Q: What does r²SCAN give for orthorhombic Mn<sub>3</sub>Pt<sub>4</sub>Cu (Pmmm)?
A: The log moment slope with log volume is 0.40 and the hydrostatic bulk modulus is 188 GPa.